GeIBr (P3m1); r2SCAN+rVV10 shifted to the HSE06 gap; photon energy at which the direct absorption coefficient reaches 1 μm⁻¹ 3.00 eV; calculated absorption onset energy minus bandgap 0.20 eV; photon energy at which the direct absorption coefficient reaches 10 μm⁻¹ 3.22 eV; α_dir(589 nm) 0.00 per μm; limiting efficiency of a 0.5-micrometre-thick solar cell based on the direct absorption spectrum 4.8 %